Simulation summary

loss of neutral C2H4 from gas-phase Co(C2H4)⁻ to give Co⁻ / ωB97M-V//ωB97X-D3(BJ) (remark: not checked against measurements; a ground state's spin is unsure; spin-contaminated) / dissociation energy at 0 K 0.18 eV
4H-carborundum, silicon-site strontium, 4H, Si(k) site, q = -2, defect concentration 1×10²⁰ cm⁻³, free-carrier scattering neglected, directionally averaged / PBEsol (partly with r²SCAN force constants) + T-matrix and Boltzmann transport (remark: the same calculation in r2SCAN missed its lab check on dopants that give free carriers; the defect's scattering is probably a little low; may not be converged in the phonon mesh; from a small supercell, whose images affect the defect strongly) / lattice thermal conductivity κ_L at room temperature for a boundary mean free path of 20 nm 23.7 W/m-K / lattice thermal conductivity κ_L at room temperature for a boundary mean free path of 100 nm 48.8 W/m-K / lattice thermal conductivity κ_L at room temperature for a boundary mean free path of 1000 nm 75.8 W/m-K
the aqueous cleavage of the Si-O bond of Si(OH)2-O in the ring Si(OH)2O(SiH2O) (a cluster model of strained SiO2) by acid hydrolysis with H3O⁺, 3 further explicit waters, etchant at 1 mol/L, associative path / ωB97M-V/C-PCM//B3LYP-D4 (remark: this method missed its lab check; probably too high, as the hydronium must stay beside the bond) / largest free energy barrier at 25 °C measured from the reactants or any preceding minimum 53.7 kJ/mol / log10(k_Eyring/s⁻¹) per bond at 25 °C with 1 mol/L etchant 3.4
hydroxylated rutile SnO2(110), with 4.7 terminal OH and 4.7 bridging OH per nm², after replacing 9.3 OH per nm² by Cl, reaction OH(surface) + HCl(g) → Cl(surface) + H2O(g), 1.29 nm² cell / rev-vdW-DF2//r²SCAN+rVV10 (remark: not checked against measurements; sensitive to the slab's thickness) / average reaction energy from zero to this coverage 0.03 eV / average ΔE of reaction over the coverage range from 7.0 per nm² to the present coverage 0.46 eV
V_O filled by two H in amorphous InGaZnO4, site-averaged value / DD-PBE0 (remark: a learned potential made the glass; not checked against measurements; a larger cell would probably lower r2SCAN's barrier at some sites) / lowest single-step E_a (2 M–H → H2, q = 0) 1.36 eV
α-quartz SiO2 in P3221, vacancy of Si, net spin 1 μB at charge -1 and 0 μB at charge -2, in a metastable form at charge -2 / r2SCAN (remark: one charge is never the lowest (negative U); this method missed its lab check) / trap level E_t − E_v (1−/2−) 3.45 eV / trap depth E_c − E_t (1−/2−) 3.15 eV
zinc-blende GaAs in F-43m, Mn on Ga's site / DD-RSH-CAM (remark: spin-orbit coupling matters here, and is left out; may be too deep; less sure for a partly filled d or f shell; this method missed its lab check) / trap level E_t − E_v (0/1−) 0.23 eV / trap depth E_c − E_t (0/1−) 1.34 eV; vs measured: GaAs (F-43m): defect level above the valence band 0.1 eV (for Mn, single acceptor (0/-)); GaAs (zincblende, F-43m): defect level above the valence band 0.1 eV (for Mn, acceptor)
Rh2Si in Pnma, Si vacancy / PBEsol + transition-state theory with r²SCAN vibrations (remark: the same calculation in r2SCAN missed its lab check on diffusion in compounds) / log₁₀ of the defect's own diffusivity parallel to a (cm²/s, not multiplied by defect concentration) at 300 °C -25.2
amorphous Al2O3 film surface with an areal OH density of 7.2/nm², acetic acid adsorbed, cell footprint 1.11 nm² / rev-vdW-DF2//r²SCAN+rVV10 (remark: not checked against measurements; includes a surface proton's move; one patch of a glass that a learned potential made; the slab has a lower form) / E_ads of the molecule (negative = bound) -1.32 eV
orthorhombic dinickel silicide (Ni2Si) in Pnma, 0.2 at.% Si-rich / PBEsol + dilute-defect thermodynamics (remark: the same calculation in r2SCAN missed its lab check on diffusion in compounds) / effective Arrhenius activation energy at 300 °C for vacancy-mechanism diffusion along [010] via V_Ni, vacancy formation included 1.16 eV / effective Arrhenius activation energy at 300 °C for vacancy-mechanism diffusion along [010] via V_Si, vacancy formation included 4.66 eV / E_a = E_f + E_m for diffusion along [010] mediated by Ni antisite-vacancy pairs at 300 °C, effective value 7.03 eV / E_a = E_f + E_m for diffusion along [010] mediated by Si antisite-vacancy pairs at 300 °C, effective value 1.26 eV / effective Arrhenius activation energy at 300 °C for interstitial diffusion of Ni along [010], defect formation included 4.42 eV / effective Arrhenius activation energy at 300 °C for interstitial diffusion of Si along [010], defect formation included 3.53 eV
decomposition of CHCHCHCCH* to CHCHCCH* + CH* on the Si-terminated (10-11) facet of hexagonal-phase MoSi2 / rev-vdW-DF2 (remark: not checked against measurements) / ΔE_rxn (species adsorbed separately) -0.16 eV
individual Cu adatom on a one-atom-thick Ni overlayer lattice-matched to its Cu(111) substrate / RPBE (remark: the same calculation in r2SCAN+rVV10 missed its lab check on metal adatoms; the added element's arrangement is assumed) / adsorption energy relative to the free atom (negative = bound) -2.546 eV
monoclinic HfO2(-111) hydroxylated to 2.3 bridged and 2.3 terminal OH groups/nm², Hf atom (in H2HfO2; bonded to 2 O, and to 2 O of the surface) of the adsorbed product of the step O-H* + O-Hf(OH)3* → (O)2Hf(OH)2* + H2O (earlier: HfCl4 binds at O-H and loses Cl as HCl, then H2O replaces the grafted group's Cl with OH, releasing HCl (three times)), adsorption density 0.76 nm⁻² / r²SCAN on r²SCAN+rVV10 geometries (remark: the product may have lower forms) / Bader charge on Hf in the ground state 2.54 e / Bader charge on core-ionised Hf, counting the hole's positive charge 2.70 e / number of electrons gained by the adsorbate on core-hole formation from Bader analysis, which overestimates the charge transfer 0.55
rs-GaN with 33.3 cation% Yb, zero pressure, one Ga32Yb16N48 SQS / r²SCAN+rVV10 (remark: not checked against measurements) / cell length a 4.488 angstrom
adsorbed AlClI2 on Al/Sc-terminated Al3Sc(111) / detailed balance with unit sticking on RPBE//rev-vdW-DF2 (remark: the same calculation in rev-vdW-DF2 missed its lab check on binding energies) / log₁₀ of the desorption rate coefficient in s⁻¹ at 200 °C 5.4 / log₁₀ of the desorption rate coefficient in s⁻¹ at 300 °C 7.4 / log₁₀ of the desorption rate coefficient in s⁻¹ at 400 °C 8.7
amorphous Ga-Zn oxide (Ga:Zn = 1:5), Zn atom (bonded to 4 O; 3.51 Å from the defect) at an O vacancy (charge +2; the missing O was bonded to 1 Ga and 3 Zn; nearest metals Zn at 2.3 Å, Zn at 2.4 Å, Ga at 2.7 Å, Zn at 2.7 Å and Zn at 3.2 Å) / LAK on r²SCAN geometries (remark: such values missed their lab check; a learned potential made the glass) / ⁶⁷Zn quadrupolar coupling constant C_Q 11.9 MHz
(0001)-oriented beta-Si3N4 with surface concentrations of 6.0 NH2/nm2 and 6.0 NH/nm2, reaction N-SiH(NMe2)2* + NH2 → N-Si(NMe2)2* + NH3 (hydrogen abstraction by a radical; following N-H* + SiH(NMe2)3 → N-SiH(NMe2)2* + HNMe2; the grafted Si is bonded to one NH of the surface), calculated in a cell of 1.50 square nanometers / HSE06-D3(BJ)//r²SCAN+rVV10 with a ωB97M-V cluster correction (remark: not checked against measurements; no saddle was found) / overall barrier E_b (biggest climb from any state to a downstream state, up to and including desorption) 0.26 eV
phi-AgIn2, (110)-oriented single crystal, current direction [1-11], completely diffuse boundary scattering at the surfaces / r²SCAN + a Boltzmann size-effect model (remark: not checked against measurements; its bulk resistivity comes from a calculation that missed its lab check) / electrical resistivity as a 5 nm thin film at 295 K 18.7 micro-ohm cm / electrical resistivity as a 10 nm thin film at 295 K 16.0 micro-ohm cm / electrical resistivity as a 20 nm thin film at 295 K 14.4 micro-ohm cm
neutral Mo atom interacting with a neutral Rh atom in vacuum, lowest electronic state found, head-on collision, vs. center-of-mass energy / scalar-relativistic MP2 (remark: not checked against measurements; far from CCSD(T), as second order isn't enough) / closest-approach distance at 3 eV 1.579 angstrom / closest-approach distance at 10 eV 1.481 angstrom / closest-approach distance at 30 eV 1.331 angstrom
CCHC adsorbed on Ru(0001) already carrying 9.8 O adatoms per square nanometre, 1.02 nm² of surface per periodic cell / RPBE//rev-vdW-DF2 (remark: the same calculation in rev-vdW-DF2 missed its lab check on clean surfaces) / reaction energy of formation from gaseous CH4 and gaseous H2 5.60 eV / change in adsorption energy relative to the clean surface (positive = weaker binding) 1.30 eV
a-In-Ga-O (cation ratio In:Ga = 3:1), Ga atom (with a share of the trapped electrons; neighbours O at 1.84, 1.90 and 1.99 Å; nearest metal In at 2.82 Å; 1.6 Å from the defect) at an O vacancy holding one H (charge -1; as H on metal; the missing O was bonded to 4 In; nearest metals Ga at 1.6 Å, In at 2.2 Å, In at 2.3 Å, In at 2.6 Å and In at 3.7 Å) / r2SCAN (remark: not checked against measurements; a learned potential made the glass; it may ionize in a larger cell; metals trap two of the electrons, and in HSE06 such forms are almost never as stable as charge +1; without the cell's charged background, about 0.2 eV higher per unit of positive charge; with the core hole its sign may differ) / Ga 1s binding energy shift in the initial-state approximation, relative to the Ga mean in the pristine film 0.07 eV / initial-state chemical shift of the Ga 1s XPS binding energy from the same atom's defect-free value 0.04 eV
tetragonal germanium oxide, vacancy on Ge's site, charge state -4, free-carrier scattering neglected, defect concentration 1 × 10²⁰ cm⁻³, directionally averaged / PBEsol (partly with r²SCAN force constants) + T-matrix and Boltzmann transport (remark: the same calculation in r2SCAN missed its lab check on dopants that give free carriers; the defect's scattering is probably a little low; the change in the bonds probably reaches beyond the atoms calculated; a lower structure may have been missed; this charge state may not be the stable one) / κ_L at 200 K 41.5 W/m-K / κ_L at 400 K 22.3 W/m-K / κ_L at 600 K 15.5 W/m-K
H-terminated Si(111) (one H per surface Si atom), etch step (*Si)GeH(OH)2 + HCl(g) → *SiH + GeHCl(OH)2(g) (HCl breaking the last Ge-Si back bond), computational cell spanning 1.15 nm² in the surface plane / r²SCAN+rVV10 / change in the slab's outward dipole per simulation cell on going from the unreacted surface to the saddle point -0.25 e Å / Hirshfeld partial charge on the reacting silicon in the transition state 0.05 e / Hirshfeld partial charge on the reacting germanium in the transition state 0.46 e / Hirshfeld partial charge on the reacting chlorine in the transition state -0.22 e / Hirshfeld partial charge on the reacting hydrogen in the transition state -0.02 e / change in perpendicular dipole moment per cell from the starting surface to the end of the step (positive towards the vacuum, any evolved gas removed) 0.03 e Å
a-In–Ga–Zn–O with cation ratio In:Ga:Zn = 4:2:3, Zn atom (bonded to 4 O at 1.89 to 2.14 Å), pristine, quenched model 1 / LAK on r²SCAN geometries (remark: such values missed their lab check; a learned potential made the glass) / ⁶⁷Zn quadrupolar coupling constant C_Q 30.5 MHz
reaction Co(Cp)* + O* → Co(cyclo[CCHCHCHCH])* + OH* on Co(0001) / rev-vdW-DF2 (remark: this method puts whole depositions too far uphill) / ΔE_rxn (species adsorbed separately) 0.41 eV
elementary step Ru(OH)* + * → RuO* + H* on RuAl(100) with Al termination / RPBE//rev-vdW-DF2 (remark: this method puts whole depositions too far uphill) / ΔE_rxn (species adsorbed separately) 0.29 eV
the gas-phase dissociative electron attachment e⁻ + GeHF → GeH⁻ + F / ωB97M-V//ωB97X-D3(BJ) (remark: not checked against measurements) / reaction threshold energy from thermochemistry at 0 K 4.22 eV
oxygen-vacancy–chlorine complex near the interface of an amorphous Al2O3 film on amorphous In3GaZn2O8, 0.4 Å from interface 1 on the amorphous In3GaZn2O8 side / r2SCAN (remark: one site in one model; a lower structure may be missing; not checked against measurements) / reaction energy of passivation with Cl2 as the atomic reservoir, E_F at midgap of amorphous In3GaZn2O8 (negative if exothermic) -0.89 eV / passivation reaction energy with HCl as source and 1/2 H2 as by-product, E_F at mid-gap of amorphous In3GaZn2O8 (negative if exothermic) 0.08 eV
BPSG dielectric containing three boron and two phosphorus atoms per 14 silicon atoms (represented by Si28B6P4O75), reaction P=O + NH3 → P(NH2)-OH of one molecule with one P=O bond, attack on P at one representative 1.45 Å double bond whose O is attached to 1 P, with P–O distances of 1.45, 1.56, 1.56 and 1.58 Å around the attacked atom / r²SCAN on r²SCAN+rVV10 geometries (remark: barely checked against measurements; the glass is a bond-switching model; probably about 0.2 eV too low, to judge by coupled cluster on molecules) / energy of the activated complex relative to the free gas and the bare glass 1.71 eV
gas-phase dissociation InHMe⁺ → InH⁺ + CH3 / ωB97M-V//ωB97X-D3(BJ) (remark: not checked against measurements) / dissociation energy at 0 K 2.96 eV
clean TiN(100), MoO2Cl2 adsorbed on a full inhibitor layer of pyridine (bound by pyridine → C5H4N* + ½ H2; 4.5 per nm²), cell footprint 1.78 nm² / transition-state theory on rev-vdW-DF2//r²SCAN+rVV10 (remark: not checked against measurements; the adsorbed precursor is ionized, so this holds only at about one per cell; with estimated vibrations) / Arrhenius parameter E_a of molecular desorption at 400 °C 0.77 eV / decadic logarithm of the molecular desorption rate constant in s⁻¹ at 250 °C 9.0 / decadic logarithm of the molecular desorption rate constant in s⁻¹ at 400 °C 10.7 / decadic logarithm of the molecular desorption rate constant in s⁻¹ at 550 °C 11.7
amorphous In-Ga-Zn oxide (In:Ga:Zn = 3:1:2), O atom (bonded to 2 In and 2 Zn; 2.89 Å from the defect) at interstitial H (charge -1; as H on metal; nearest metals Zn at 1.6 Å, In at 2.1 Å, Zn at 2.6 Å, Zn at 2.7 Å and Zn at 3.1 Å) / HSE06 on r²SCAN geometries (remark: such values missed their lab check; a learned potential made the glass; usually not the lowest form at this charge; the sign means little, as η is near 1) / nuclear quadrupole coupling constant C_Q of ¹⁷O 4.01 MHz